antimony(III) telluride (Sb$_{2}$Te$_{3}$), Sb PKA, quintuple-layer tetradymite, 6 bonded Te, 140 atoms at 0 K with the r2SCAN+rVV10 lattice, PKA direction roughly 3° from [11$\bar{2}$0], 43° from pointing at a bonded neighbour, its line passing 0.2 Å from the Sb atom 4.3 Å ahead, a single 7.57 eV recoil event by PBEsol on r2SCAN geometries (remark: not checked against measurements) → potential energy over the perfect crystal's (at the trajectory's highest frame) 5.51 eV
boron nitride (BN) (F$\bar{4}$3m, no. 216), B PKA, 117 eV transferred to an atom coordinated to 4 N, single event, 184 atoms per cell, 0 K, initial momentum along [-1 1 0.2], 43° off the direction to a bonded atom, B lying 2.5 Å downrange at a lateral offset of 0.3 Å by PBEsol on r2SCAN geometries (remark: not checked against measurements) → potential energy over the perfect crystal's (at the trajectory's highest frame) 82.30 eV